Relaxed structures from a DFT study of Mg on Si's site at the C core of the basal 90° Shockley partial in SiC (P63mc)

They can include metastable forms and reference structures, such as a clean host or a free molecule. Learned potentials proposed many of the starting structures, and made any amorphous part.

The defect in the dipole's cell (C448MgSi447, net moment 0.1 μB), relaxed in r2SCAN:
896
Lattice="19.5527 -20.1928 -1.5565 17.7566 20.1928 1.5522 0 0 12.3107" pbc="T T T"
C 8.887 -5.505 -0.064
C 17.569 -17.965 -0.014
Si 19.364 -17.341 -0.01
C 19.449 -15.449 -0.012
Si 15.939 -14.792 -0.012
Si 21.241 -14.824 -0.013
C 15.969 -12.904 -0.012
C 21.281 -12.921 -0.015
Si 14.206 -12.272 -0.012
Si 19.512 -12.288 -0.013
Si 24.853 -12.314 -0.022
C 14.204 -10.401 -0.013
C 19.52 -10.396 -0.012
C 24.864 -10.399 -0.016
Si 12.429 -9.788 -0.014
Si 17.743 -9.765 -0.011
Si 23.084 -9.759 -0.013
Si 28.433 -9.763 -0.018
C 12.412 -7.917 -0.019
C 17.721 -7.874 -0.01
C 23.075 -7.845 -0.01
C 28.441 -7.83 -0.01
Si 8.882 -7.351 -0.035
Si 14.171 -7.281 -0.012
Si 19.49 -7.242 -0.009
Si 24.857 -7.202 -0.009
Si 30.234 -7.209 -0.018
C 14.131 -5.407 -0.008
C 19.438 -5.352 -0.007
C 24.829 -5.287 -0.003
C 30.258 -5.288 -0.021
Si 10.642 -4.886 -0.019
Si 5.404 -4.815 -0.02
Si 15.876 -4.75 -0.005
Si 21.202 -4.709 -0.008
Si 32.079 -4.693 -0.012
Si 26.618 -4.625 0.029
C 10.65 -3.058 -0.009
C 5.479 -2.934 -0.016
C 15.782 -2.863 0.003
C 21.092 -2.812 -0.01
C 32.158 -2.784 -0.017
Si 13.996 -2.259 0.007
Si 3.781 -2.241 0.01
Si 19.27 -2.2 -0.004
Si 24.649 -2.124 0.012
Si 30.373 -2.115 -0.029
C 13.808 -0.384 0.034
C 19.068 -0.314 0
C 35.997 -0.304 -0.005
C 26.566 -2.685 0.087
C 4.034 -0.351 0.071
Si 5.912 0.241 0.116
Si 12.022 0.227 0.103
Si 27.183 0.544 0.355
Si 9.406 0.206 1.192
C 8.068 -3.029 1.361
Si 25.073 0.537 1.417
C 8.973 2.094 1.396
C 20.217 -17.98 1.533
Si 22.029 -17.362 1.536
C 22.113 -15.466 1.527
C 16.802 -15.432 1.526
Si 23.918 -14.852 1.518
Si 18.582 -14.807 1.525
C 13.325 -12.882 1.527
C 18.62 -12.912 1.525
C 23.95 -12.939 1.519
Si 16.856 -12.28 1.526
Si 22.178 -12.297 1.523
C 11.549 -10.41 1.526
C 16.859 -10.398 1.526
C 22.189 -10.395 1.526
C 27.539 -10.409 1.521
Si 9.772 -9.805 1.523
Si 15.084 -9.775 1.527
Si 20.408 -9.763 1.527
Si 25.761 -9.759 1.523
C 9.764 -7.943 1.511
C 15.063 -7.893 1.526
C 20.391 -7.862 1.529
C 25.761 -7.833 1.528
Si 11.529 -7.323 1.526
Si 16.824 -7.257 1.529
Si 22.167 -7.229 1.529
Si 27.548 -7.193 1.533
C 6.255 -5.458 1.516
C 11.508 -5.465 1.53
C 16.775 -5.373 1.533
C 22.12 -5.332 1.532
C 27.555 -5.269 1.545
Si 8.027 -4.875 1.456
Si 13.241 -4.787 1.531
Si 18.528 -4.727 1.533
Si 23.892 -4.68 1.533
Si 29.382 -4.661 1.531
C 2.88 -2.873 1.542
C 13.168 -2.901 1.544
C 18.419 -2.835 1.536
C 23.781 -2.783 1.535
C 29.45 -2.759 1.532
Si 6.368 -2.359 1.523
Si 11.391 -2.316 1.53
Si 16.615 -2.218 1.544
Si 21.942 -2.179 1.533
Si 33.112 -2.177 1.527
C 21.705 -0.294 1.531
C 33.347 -0.281 1.504
Si 19.901 0.329 1.542
Si 35.155 0.338 1.526
Si 29.927 0.401 1.518
C 19.737 2.22 1.544
Si 5.162 2.793 1.545
Si 10.775 2.752 1.506
Si 21.475 2.868 1.541
Si 31.858 2.899 1.542
C 5.242 4.696 1.534
C 10.694 4.66 1.523
C 16.081 4.715 1.544
C 21.403 4.75 1.545
C 31.919 4.781 1.542
Si 7.059 5.301 1.498
Si 12.473 5.312 1.532
Si 17.844 5.358 1.544
Si 28.428 5.462 1.547
C 7.073 7.229 1.525
C 12.445 7.23 1.538
C 17.804 7.253 1.544
C 23.122 7.283 1.546
C 28.427 7.323 1.542
Si 10.653 7.858 1.536
Si 16.015 7.869 1.543
Si 21.343 7.889 1.544
Si 26.652 7.919 1.547
C 10.66 9.78 1.543
C 16.009 9.766 1.544
C 21.33 9.765 1.542
C 26.644 9.777 1.538
Si 14.229 10.403 1.544
Si 19.557 10.396 1.543
Si 24.867 10.385 1.539
C 24.865 12.25 1.534
C 14.251 12.312 1.547
C 19.57 12.286 1.544
Si 16.039 12.929 1.546
Si 21.345 12.898 1.541
C 16.092 14.825 1.548
C 21.384 14.778 1.542
Si 17.889 15.449 1.549
Si 27.657 -2.103 1.601
C 11.149 -0.442 1.602
C 1.331 -0.318 1.551
C 16.409 -0.334 1.563
Si 3.141 0.302 1.567
Si 14.586 0.287 1.588
C 3.331 2.193 1.554
C 14.437 2.18 1.572
C 30.082 2.29 1.556
C 24.919 2.383 1.552
Si 16.182 2.824 1.558
Si 26.666 2.997 1.598
C 26.668 4.847 1.571
Si 23.149 5.407 1.55
C 17.997 17.345 1.555
Si 16.25 17.993 1.552
C 28.154 -0.242 1.719
C 6.736 -0.525 1.754
C 8.273 -0.526 2.467
Si 8.805 -2.355 2.904
Si 8.881 -7.339 3.045
C 8.876 -5.482 3.02
Si 24.685 -2.126 3.044
C 30.798 -0.25 3.016
C 24.416 -0.24 3.003
Si 7.946 2.717 2.958
C 7.954 4.641 3.021
C 17.563 -17.964 3.064
Si 19.357 -17.34 3.066
C 19.446 -15.447 3.065
Si 15.949 -14.78 3.066
Si 21.238 -14.822 3.063
C 15.975 -12.897 3.066
C 21.278 -12.92 3.062
Si 14.209 -12.274 3.067
Si 19.51 -12.287 3.065
Si 24.855 -12.315 3.055
C 14.206 -10.404 3.066
C 19.518 -10.396 3.066
C 24.866 -10.4 3.062
Si 12.432 -9.793 3.064
Si 17.741 -9.766 3.067
Si 23.085 -9.759 3.064
Si 28.433 -9.765 3.062
C 12.418 -7.927 3.059
C 17.72 -7.875 3.068
C 23.076 -7.846 3.067
C 28.441 -7.831 3.072
Si 14.173 -7.282 3.064
Si 19.489 -7.243 3.069
Si 24.858 -7.204 3.067
Si 30.234 -7.209 3.074
C 14.134 -5.408 3.066
C 19.437 -5.353 3.072
C 24.832 -5.29 3.069
C 30.26 -5.288 3.083
Si 5.407 -4.818 3.064
Si 10.615 -4.833 3.051
Si 15.874 -4.746 3.072
Si 21.2 -4.711 3.071
Si 32.085 -4.699 3.073
Si 26.621 -4.628 3.074
C 5.491 -2.942 3.072
C 10.571 -2.944 3.061
C 15.773 -2.854 3.079
C 21.086 -2.817 3.072
C 32.175 -2.8 3.078
C 26.573 -2.69 3.075
Si 3.781 -2.248 3.079
Si 13.979 -2.247 3.086
Si 19.267 -2.201 3.076
Si 30.405 -2.12 3.07
C 3.964 -0.351 3.108
C 13.706 -0.367 3.142
C 19.061 -0.317 3.076
C 35.99 -0.303 3.075
Si 5.762 0.241 3.142
Si 0.496 0.322 3.093
Si 17.258 0.312 3.09
Si 22.555 0.362 3.051
Si 32.557 0.367 3.054
C 6.061 2.13 3.063
C 11.669 2.116 3.109
C 17.095 2.204 3.092
C 22.364 2.247 3.081
C 32.702 2.257 3.076
C 27.528 2.376 3.145
Si 13.465 2.779 3.09
Si 18.839 2.845 3.084
Si 24.075 2.933 3.101
Si 34.481 2.874 3.075
Si 29.278 3.002 3.09
C 13.383 4.679 3.08
C 18.751 4.731 3.082
C 24.036 4.801 3.099
C 29.3 4.851 3.082
Si 9.763 5.274 3.055
Si 15.16 5.333 3.082
Si 20.505 5.376 3.083
Si 25.785 5.449 3.105
Si 31.071 5.439 3.081
C 9.759 7.208 3.074
C 15.125 7.239 3.082
C 20.468 7.263 3.083
C 25.772 7.312 3.09
Si 7.978 7.857 3.066
Si 13.332 7.858 3.079
Si 18.685 7.879 3.082
Si 23.995 7.906 3.085
Si 29.311 7.922 3.081
C 13.333 9.768 3.083
C 18.674 9.766 3.082
C 23.984 9.77 3.079
Si 11.554 10.419 3.08
Si 16.899 10.399 3.082
Si 22.211 10.391 3.08
C 11.568 12.346 3.085
C 16.918 12.298 3.084
C 22.216 12.27 3.08
Si 13.366 12.95 3.084
Si 18.698 12.917 3.083
Si 23.989 12.869 3.073
C 18.75 14.807 3.086
C 13.409 14.853 3.085
Si 20.535 15.426 3.084
Si 15.219 15.466 3.086
C 15.321 17.366 3.088
Si 18.905 17.978 3.094
Si 11.819 0.217 3.189
Si 27.865 0.569 3.43
Si 8.337 0.214 4.292
C 8.054 -3.007 4.495
Si 29.979 0.543 4.486
C 8.79 2.082 4.5
C 20.214 -17.978 4.602
Si 22.022 -17.359 4.602
C 22.111 -15.463 4.599
C 16.8 -15.434 4.605
Si 18.582 -14.808 4.605
Si 23.916 -14.85 4.592
C 13.322 -12.888 4.606
C 18.62 -12.913 4.604
C 23.949 -12.937 4.593
Si 16.856 -12.28 4.606
Si 22.177 -12.296 4.6
C 11.55 -10.41 4.603
C 16.859 -10.397 4.606
C 22.189 -10.394 4.603
C 27.538 -10.41 4.598
Si 9.773 -9.806 4.598
Si 15.084 -9.773 4.605
Si 20.409 -9.762 4.605
Si 25.76 -9.758 4.602
C 9.765 -7.946 4.583
C 15.062 -7.891 4.605
C 20.393 -7.86 4.607
C 25.76 -7.831 4.607
Si 11.528 -7.322 4.59
Si 16.824 -7.256 4.607
Si 22.17 -7.226 4.607
Si 27.544 -7.184 4.611
C 6.255 -5.464 4.596
C 11.507 -5.461 4.583
C 16.773 -5.371 4.61
C 22.127 -5.326 4.608
C 27.533 -5.245 4.623
Si 8.019 -4.867 4.556
Si 13.247 -4.797 4.605
Si 18.526 -4.727 4.611
Si 23.904 -4.673 4.607
Si 29.337 -4.612 4.608
C 2.884 -2.866 4.619
C 13.182 -2.919 4.615
C 18.415 -2.834 4.614
C 23.815 -2.767 4.6
C 29.334 -2.632 4.605
Si 11.412 -2.366 4.629
Si 6.373 -2.298 4.607
Si 16.612 -2.217 4.619
Si 21.954 -2.177 4.604
Si 33.123 -2.177 4.608
C 1.349 -0.318 4.639
C 16.414 -0.332 4.627
C 21.709 -0.295 4.584
C 33.349 -0.283 4.605
Si 14.598 0.287 4.644
Si 19.901 0.329 4.606
Si 35.152 0.339 4.615
Si 25.12 0.392 4.595
C 3.356 2.188 4.631
C 14.409 2.179 4.629
C 19.738 2.22 4.62
C 24.963 2.286 4.631
C 30.136 2.388 4.621
Si 10.678 2.687 4.602
Si 5.198 2.781 4.622
Si 16.171 2.824 4.624
Si 21.472 2.868 4.619
Si 31.891 2.94 4.617
C 10.654 4.62 4.61
C 5.252 4.687 4.611
C 16.079 4.713 4.621
C 21.401 4.751 4.622
C 26.666 4.834 4.647
C 31.938 4.809 4.618
Si 7.064 5.29 4.583
Si 12.454 5.291 4.615
Si 17.844 5.357 4.621
Si 23.144 5.419 4.627
Si 28.427 5.452 4.63
C 7.078 7.221 4.601
C 12.437 7.214 4.617
C 17.803 7.252 4.621
C 23.119 7.29 4.624
C 28.427 7.316 4.622
Si 10.652 7.851 4.612
Si 16.014 7.869 4.62
Si 21.342 7.892 4.622
Si 26.653 7.917 4.625
C 10.659 9.774 4.617
C 16.009 9.766 4.621
C 21.329 9.767 4.62
C 26.644 9.774 4.615
Si 14.23 10.403 4.62
Si 19.557 10.397 4.621
Si 24.868 10.386 4.617
C 14.251 12.313 4.622
C 19.57 12.286 4.622
C 24.866 12.254 4.612
Si 16.039 12.929 4.622
Si 21.345 12.898 4.619
C 16.092 14.825 4.625
C 21.386 14.778 4.621
Si 17.889 15.45 4.625
C 17.996 17.349 4.632
Si 16.247 17.993 4.629
Si 27.386 -2.075 4.668
C 6.588 -0.404 4.686
Si 3.173 0.298 4.664
Si 26.669 2.979 4.672
C 11.026 -0.538 4.841
C 26.897 -0.235 4.782
C 9.48 -0.556 5.515
Si 8.971 -2.385 5.971
C 17.569 -17.965 6.14
Si 19.363 -17.341 6.144
C 19.449 -15.449 6.143
Si 15.939 -14.792 6.143
Si 21.241 -14.824 6.141
C 15.969 -12.904 6.143
C 21.281 -12.921 6.14
Si 14.206 -12.272 6.143
Si 19.512 -12.288 6.142
Si 24.852 -12.313 6.133
C 14.204 -10.401 6.143
C 19.519 -10.396 6.143
C 24.863 -10.398 6.14
Si 12.429 -9.788 6.141
Si 17.743 -9.765 6.144
Si 23.084 -9.758 6.142
Si 28.433 -9.762 6.138
C 12.411 -7.917 6.137
C 17.721 -7.873 6.145
C 23.075 -7.845 6.145
C 28.441 -7.83 6.145
Si 8.882 -7.352 6.12
Si 14.171 -7.281 6.144
Si 19.49 -7.242 6.146
Si 24.857 -7.202 6.146
Si 30.234 -7.209 6.137
C 8.887 -5.506 6.092
C 14.13 -5.406 6.148
C 19.438 -5.352 6.148
C 30.258 -5.288 6.134
Si 10.642 -4.888 6.137
Si 5.406 -4.813 6.133
Si 21.202 -4.709 6.147
Si 32.079 -4.692 6.143
C 10.649 -3.06 6.148
C 5.483 -2.929 6.134
C 21.091 -2.812 6.145
C 32.158 -2.784 6.138
Si 30.373 -2.115 6.126
C 24.256 -0.262 6.106
C 35.997 -0.304 6.148
C 30.638 -0.219 6.08
Si 22.498 0.355 6.134
Si 32.497 0.374 6.126
C 11.694 2.119 6.144
Si 7.947 2.722 6.092
C 7.955 4.645 6.124
Si 9.759 5.283 6.146
C 9.758 7.213 6.149
Si 7.977 7.859 6.145
C 24.83 -5.287 6.151
Si 15.874 -4.748 6.15
Si 26.618 -4.625 6.184
C 15.776 -2.858 6.158
C 26.567 -2.685 6.242
Si 13.987 -2.253 6.162
Si 3.784 -2.239 6.164
Si 19.269 -2.199 6.151
Si 24.649 -2.124 6.167
C 13.789 -0.367 6.188
C 4.044 -0.347 6.223
C 19.067 -0.314 6.154
Si 11.988 0.226 6.234
Si 0.489 0.323 6.164
Si 17.25 0.311 6.168
C 6.086 2.14 6.178
C 17.088 2.203 6.161
C 22.357 2.246 6.154
C 32.692 2.257 6.154
C 27.517 2.356 6.223
Si 13.474 2.794 6.159
Si 18.837 2.842 6.159
Si 24.071 2.937 6.153
Si 34.478 2.87 6.157
Si 29.27 2.954 6.175
C 13.386 4.688 6.158
C 18.75 4.729 6.16
C 24.034 4.802 6.159
C 29.294 4.822 6.167
Si 15.163 5.337 6.158
Si 20.505 5.375 6.161
Si 25.785 5.447 6.179
Si 31.064 5.429 6.159
C 15.127 7.24 6.158
C 20.468 7.262 6.16
C 25.772 7.31 6.166
Si 13.333 7.857 6.157
Si 18.685 7.879 6.16
Si 23.995 7.905 6.162
Si 29.311 7.923 6.159
C 13.335 9.766 6.157
C 18.674 9.766 6.159
C 23.984 9.769 6.157
Si 11.556 10.414 6.157
Si 16.898 10.399 6.16
Si 22.211 10.391 6.158
C 11.574 12.335 6.161
C 16.918 12.298 6.161
C 22.216 12.269 6.157
Si 13.368 12.947 6.162
Si 18.699 12.918 6.161
Si 23.99 12.866 6.152
C 13.414 14.85 6.166
C 18.75 14.809 6.163
Si 20.537 15.43 6.162
Si 15.222 15.465 6.165
C 15.327 17.364 6.168
Si 18.908 17.979 6.173
Si 5.926 0.243 6.276
Si 27.183 0.544 6.51
Si 9.396 0.205 7.369
C 8.066 -3.032 7.516
Si 8.027 -4.877 7.612
Si 25.073 0.537 7.572
C 8.956 2.093 7.573
C 20.217 -17.981 7.686
Si 22.028 -17.364 7.687
C 22.112 -15.467 7.681
C 16.802 -15.432 7.681
Si 23.918 -14.854 7.674
Si 18.583 -14.807 7.681
C 13.325 -12.882 7.683
C 18.621 -12.912 7.681
C 23.95 -12.94 7.674
Si 16.857 -12.28 7.681
Si 22.179 -12.297 7.679
C 11.549 -10.41 7.681
C 16.859 -10.398 7.682
C 22.189 -10.395 7.681
C 27.535 -10.4 7.676
Si 9.773 -9.805 7.678
Si 15.084 -9.775 7.682
Si 20.409 -9.763 7.682
Si 25.759 -9.755 7.679
C 9.764 -7.943 7.666
C 15.063 -7.893 7.681
C 20.391 -7.863 7.684
C 25.76 -7.83 7.684
Si 11.529 -7.323 7.682
Si 16.824 -7.257 7.684
Si 22.167 -7.228 7.684
Si 27.548 -7.192 7.689
C 6.253 -5.459 7.669
C 11.508 -5.464 7.686
C 16.774 -5.372 7.687
C 22.12 -5.331 7.687
C 27.555 -5.268 7.7
Si 13.241 -4.787 7.686
Si 18.528 -4.727 7.688
Si 23.892 -4.68 7.688
Si 29.382 -4.661 7.687
C 2.879 -2.874 7.693
C 13.167 -2.899 7.7
C 18.418 -2.834 7.691
C 23.781 -2.782 7.69
C 29.451 -2.759 7.687
Si 6.366 -2.361 7.679
Si 11.391 -2.317 7.684
Si 16.614 -2.218 7.699
Si 21.942 -2.178 7.688
Si 33.112 -2.177 7.682
C 11.15 -0.435 7.749
C 1.329 -0.319 7.702
C 16.405 -0.334 7.715
C 21.705 -0.294 7.686
C 33.347 -0.282 7.659
Si 3.138 0.302 7.717
Si 14.582 0.285 7.741
Si 19.9 0.329 7.696
Si 35.155 0.338 7.681
Si 29.927 0.401 7.674
C 3.323 2.193 7.694
C 14.424 2.179 7.695
C 19.737 2.22 7.698
C 30.082 2.29 7.711
C 24.919 2.383 7.707
Si 5.15 2.796 7.685
Si 10.738 2.771 7.677
Si 16.179 2.825 7.699
Si 21.475 2.868 7.696
Si 31.858 2.899 7.698
C 5.238 4.698 7.684
C 10.686 4.668 7.688
C 16.079 4.715 7.698
C 21.403 4.75 7.7
C 26.668 4.847 7.727
C 31.919 4.781 7.697
Si 7.055 5.304 7.667
Si 12.47 5.315 7.701
Si 17.844 5.357 7.698
Si 23.149 5.407 7.706
Si 28.428 5.462 7.702
C 7.072 7.231 7.678
C 12.444 7.231 7.698
C 17.804 7.252 7.698
C 23.122 7.283 7.702
C 28.427 7.323 7.697
Si 10.651 7.86 7.691
Si 16.015 7.87 7.698
Si 21.343 7.889 7.699
Si 26.652 7.919 7.702
C 10.66 9.781 7.692
C 16.009 9.766 7.698
C 21.33 9.765 7.697
C 26.644 9.777 7.693
Si 14.229 10.404 7.697
Si 19.558 10.396 7.698
Si 24.867 10.384 7.695
C 24.865 12.249 7.69
C 14.251 12.312 7.7
C 19.571 12.287 7.699
Si 16.039 12.929 7.7
Si 21.346 12.899 7.696
C 16.092 14.825 7.703
C 21.386 14.779 7.697
Si 17.889 15.449 7.703
C 17.996 17.346 7.708
Si 16.25 17.993 7.706
Si 27.657 -2.103 7.756
Si 26.666 2.997 7.754
C 6.73 -0.527 7.908
C 28.154 -0.242 7.875
C 8.259 -0.534 8.629
Si 8.798 -2.354 9.061
C 11.801 2.051 9.075
Si 7.881 2.704 9.134
C 17.565 -17.964 9.22
Si 19.36 -17.341 9.223
C 19.447 -15.448 9.221
Si 15.949 -14.78 9.221
Si 21.239 -14.824 9.219
C 15.975 -12.897 9.221
C 21.279 -12.921 9.218
Si 14.209 -12.274 9.223
Si 19.511 -12.288 9.22
Si 24.857 -12.315 9.211
C 14.206 -10.404 9.222
C 19.519 -10.396 9.221
C 24.864 -10.398 9.217
Si 12.432 -9.793 9.219
Si 17.742 -9.767 9.222
Si 23.084 -9.759 9.22
Si 28.433 -9.762 9.218
C 12.418 -7.927 9.215
C 17.72 -7.875 9.223
C 23.075 -7.846 9.223
C 28.441 -7.828 9.228
Si 8.881 -7.338 9.201
Si 14.173 -7.283 9.219
Si 19.489 -7.243 9.224
Si 24.857 -7.203 9.223
Si 30.234 -7.209 9.23
C 8.876 -5.481 9.175
C 14.134 -5.408 9.221
C 19.437 -5.353 9.226
C 24.832 -5.289 9.224
C 30.26 -5.288 9.238
Si 5.404 -4.821 9.218
Si 10.615 -4.829 9.207
Si 15.876 -4.748 9.227
Si 21.2 -4.711 9.226
Si 32.085 -4.7 9.229
Si 26.621 -4.627 9.229
C 5.484 -2.948 9.223
C 10.569 -2.936 9.217
C 15.777 -2.858 9.235
C 21.086 -2.817 9.227
C 32.176 -2.8 9.233
C 26.573 -2.689 9.23
Si 3.776 -2.251 9.233
Si 13.986 -2.253 9.244
Si 19.268 -2.201 9.231
Si 24.684 -2.126 9.2
Si 30.406 -2.12 9.225
C 19.06 -0.316 9.23
C 30.799 -0.25 9.172
C 35.989 -0.303 9.229
C 24.416 -0.24 9.158
Si 0.495 0.321 9.247
Si 17.256 0.311 9.244
Si 22.555 0.362 9.206
Si 32.557 0.367 9.21
C 6 2.128 9.194
C 17.089 2.204 9.239
C 22.363 2.247 9.237
C 32.703 2.257 9.232
Si 13.495 2.791 9.24
Si 18.836 2.845 9.236
Si 34.482 2.873 9.231
Si 29.279 3.002 9.245
C 7.947 4.641 9.18
C 13.388 4.688 9.238
C 18.75 4.731 9.237
C 29.3 4.851 9.237
Si 9.764 5.299 9.238
Si 15.161 5.338 9.239
Si 20.504 5.376 9.238
Si 31.071 5.439 9.236
C 9.746 7.238 9.213
C 15.129 7.243 9.236
C 20.468 7.263 9.237
C 25.772 7.312 9.245
Si 7.976 7.869 9.22
Si 13.337 7.867 9.239
Si 18.685 7.879 9.237
Si 23.995 7.906 9.24
Si 29.311 7.922 9.237
C 13.335 9.776 9.234
C 18.673 9.766 9.237
C 23.984 9.77 9.235
Si 11.553 10.418 9.236
Si 16.898 10.399 9.237
Si 22.211 10.391 9.236
C 11.568 12.347 9.239
C 16.917 12.298 9.239
C 22.216 12.269 9.235
Si 13.365 12.95 9.238
Si 18.698 12.917 9.238
Si 23.989 12.868 9.228
C 18.749 14.807 9.241
C 13.409 14.853 9.24
Si 20.535 15.426 9.238
Si 15.219 15.466 9.241
C 15.321 17.366 9.243
Si 18.904 17.978 9.248
C 3.95 -0.355 9.26
C 13.721 -0.379 9.298
Si 5.742 0.237 9.294
Si 11.848 0.204 9.339
C 27.528 2.376 9.3
Si 24.074 2.933 9.257
C 24.036 4.801 9.255
Si 25.784 5.449 9.261
Si 27.865 0.569 9.586
Si 8.283 0.21 10.455
Si 29.979 0.542 10.641
C 8.557 2.008 10.648
Si 23.918 -14.853 10.749
C 23.95 -12.939 10.75
C 9.765 -7.945 10.739
Si 11.528 -7.321 10.745
C 11.507 -5.46 10.738
Si 8.017 -4.866 10.711
C 8.047 -3.009 10.651
C 21.708 -0.295 10.739
Si 7.065 5.289 10.74
C 20.216 -17.979 10.762
Si 22.026 -17.361 10.765
C 22.112 -15.465 10.757
C 16.801 -15.434 10.76
Si 18.583 -14.809 10.761
C 13.322 -12.888 10.761
C 18.621 -12.913 10.76
Si 16.857 -12.28 10.761
Si 22.179 -12.297 10.756
C 11.55 -10.41 10.758
C 16.859 -10.397 10.761
C 22.189 -10.395 10.759
C 27.534 -10.403 10.753
Si 9.773 -9.806 10.753
Si 15.084 -9.773 10.76
Si 20.409 -9.762 10.76
Si 25.759 -9.755 10.756
C 15.062 -7.891 10.76
C 20.393 -7.861 10.762
C 25.758 -7.828 10.762
Si 16.824 -7.257 10.762
Si 22.17 -7.226 10.762
Si 27.543 -7.184 10.767
C 6.253 -5.465 10.752
C 16.774 -5.374 10.765
C 22.127 -5.326 10.764
C 27.533 -5.245 10.779
Si 13.247 -4.797 10.76
Si 18.527 -4.728 10.766
Si 23.904 -4.673 10.762
Si 29.337 -4.612 10.764
C 2.882 -2.869 10.775
C 13.184 -2.92 10.771
C 18.418 -2.836 10.77
C 23.814 -2.767 10.755
C 29.334 -2.632 10.76
Si 11.415 -2.358 10.786
Si 6.359 -2.308 10.762
Si 16.616 -2.219 10.775
Si 21.954 -2.177 10.76
Si 33.123 -2.177 10.764
Si 27.385 -2.074 10.823
C 6.552 -0.433 10.839
C 1.344 -0.32 10.795
C 16.421 -0.334 10.782
C 33.35 -0.283 10.761
Si 3.166 0.295 10.82
Si 14.607 0.283 10.802
Si 19.899 0.329 10.761
Si 35.154 0.338 10.771
Si 25.119 0.392 10.751
C 3.345 2.185 10.787
C 14.425 2.175 10.784
C 19.733 2.22 10.774
C 24.963 2.286 10.786
C 30.136 2.388 10.776
Mg 10.586 2.638 10.801
Si 5.183 2.776 10.777
Si 16.177 2.825 10.78
Si 21.469 2.868 10.773
Si 31.891 2.94 10.773
Si 26.669 2.979 10.827
C 5.248 4.685 10.768
C 16.082 4.715 10.776
C 10.664 4.791 10.755
C 21.4 4.751 10.777
C 26.665 4.834 10.802
C 31.938 4.809 10.773
Si 12.436 5.311 10.772
Si 17.845 5.358 10.776
Si 23.143 5.419 10.782
Si 28.427 5.452 10.785
C 7.079 7.225 10.757
C 12.456 7.242 10.773
C 17.805 7.253 10.776
C 23.118 7.29 10.779
C 28.427 7.316 10.778
Si 10.653 7.845 10.768
Si 16.016 7.871 10.776
Si 21.341 7.892 10.777
Si 26.653 7.917 10.781
C 10.658 9.777 10.772
C 16.009 9.768 10.776
C 21.328 9.767 10.775
C 26.644 9.775 10.771
Si 14.229 10.406 10.775
Si 19.556 10.397 10.776
Si 24.868 10.386 10.772
C 14.25 12.315 10.777
C 19.569 12.286 10.777
C 24.866 12.254 10.767
Si 16.039 12.93 10.778
Si 21.344 12.897 10.775
C 16.092 14.826 10.78
C 21.383 14.776 10.775
Si 17.889 15.45 10.78
C 17.996 17.348 10.786
Si 16.247 17.993 10.784
C 26.897 -0.235 10.938
C 11.031 -0.524 11.005
C 9.477 -0.551 11.659
Si 8.971 -2.38 12.121
C 30.638 -0.219 12.236
Si 7.916 2.702 12.222
C 24.255 -0.262 12.261
Si 0.49 0.322 12.322
Si 17.251 0.311 12.325
Si 22.497 0.355 12.289
Si 32.498 0.374 12.281
C 17.087 2.203 12.322
C 22.355 2.246 12.309
C 32.693 2.257 12.31
Si 13.498 2.79 12.333
Si 18.836 2.842 12.316
Si 24.07 2.937 12.308
Si 34.479 2.87 12.312
Si 29.27 2.954 12.33
C 7.955 4.641 12.274
C 13.393 4.691 12.31
C 18.75 4.73 12.316
C 24.033 4.802 12.314
C 29.294 4.822 12.323
Si 9.769 5.297 12.277
Si 15.162 5.339 12.313
Si 20.505 5.375 12.316
Si 25.784 5.447 12.334
Si 31.064 5.429 12.314
C 9.749 7.236 12.32
C 15.131 7.243 12.314
C 20.468 7.262 12.316
C 25.772 7.31 12.321
Si 7.977 7.867 12.302
Si 13.339 7.866 12.309
Si 18.685 7.879 12.315
Si 23.995 7.906 12.318
Si 29.311 7.923 12.314
C 13.337 9.774 12.316
C 18.673 9.766 12.315
C 23.984 9.77 12.312
Si 11.555 10.413 12.312
Si 16.898 10.399 12.315
Si 22.211 10.391 12.313
C 11.574 12.335 12.317
C 16.917 12.299 12.317
C 22.216 12.268 12.312
Si 13.368 12.947 12.319
Si 18.698 12.918 12.316
Si 23.989 12.866 12.307
C 13.414 14.849 12.322
C 18.749 14.808 12.318
Si 20.535 15.428 12.318
Si 15.222 15.464 12.32
C 15.328 17.364 12.324
Si 18.906 17.978 12.329
C 6.052 2.136 12.35
C 27.517 2.356 12.378
C 11.835 2.057 12.452
